According to HSE06+D3(BJ), a neutral gallium vacancy (VGa) (site 1 of 8) in Ga8Se3S5 [P1] (32-atom cell, μ_i = μ_i(pure element)) (remark: doubtful: it includes the strain energy of another functional's geometry) has a formation energy E_f of 3.95 eV.

At the BEEF-vdW level, a neutral H interstitial in Mo3ReS4Se4 [Pmm2] (24-atom cell, from the pure elements) (remark: doubtful: it includes the strain energy of another functional's geometry) shows a formation energy E_f of 1.54 eV.

At the PET-OMat-S (machine-learned potential) level, a neutral Te vacancy (next to 3 Zr) in Zr3TaTe8 [R-3m] (24-atom cell, from the pure elements) (remark: doubtful: it includes the strain energy of another functional's geometry) shows a formation energy E_f of 2.60 eV.

At the r2SCAN+rVV10 level, a neutral Ga vacancy in GaPOS3 [P1] (36-atom cell, from the pure elements) (remark: doubtful: it includes the strain energy of another functional's geometry) shows a formation energy E_f of 4.79 eV.

According to HSE06 hybrid DFT, a neutral Rh vacancy in half-Heusler HfRhAs [F-43m] (24-atom cell, from the pure elements) (remark: doubtful: it includes the strain energy of another functional's geometry) has a formation energy E_f of 3.42 eV.

According to DFT-LDA, a neutral indium vacancy (VIn) (site 2 of 4) in In7AlSb8 [Amm2] (32-atom cell, μ_i = μ_i(pure element)) (remark: doubtful: it includes the strain energy of another functional's geometry) has a formation energy E_f of 2.53 eV.

According to HSE06 hybrid DFT, the neutral nitrogen interstitial (N_i) in HgSb2 [P-3m1] (27-atom supercell, Sb-rich conditions) (remark: doubtful: it includes the strain energy of another functional's geometry) has a formation energy E_f of 2.11 eV.

According to DFT (PBEsol), the neutral argon interstitial (Ar_i) in Sc2AsSe [P4/mmm] (32-atom cell, μ_i = μ_i(pure element)) has a formation energy E_f of 7.62 eV.

According to SevenNet-0 (machine-learned potential), a neutral strontium vacancy (VSr) in SrYAgSe3 [P21/m] (24-atom cell, μ_i = μ_i(pure element)) has a formation energy E_f of 4.62 eV.

At the optPBE-vdW level, a neutral Sn vacancy (site 4 of 4) in Sn4GeSi9 [Cm] (42-atom cell, from the pure elements) (remark: doubtful: it includes the strain energy of another functional's geometry) shows a formation energy E_f of 0.94 eV.

According to DFT (PBEsol), a neutral gallium vacancy (VGa) (site 1 of 3) in GaAlAs2 [Pm] (48-atom cell, μ_i = μ_i(pure element)) has a formation energy E_f of 3.57 eV.

At the r2SCAN meta-GGA level, a neutral Ba vacancy (10-fold site) in NaBa2Ni3O6 [Fmmm] (24-atom cell, from the pure elements) (remark: doubtful) shows a formation energy E_f of 7.35 eV.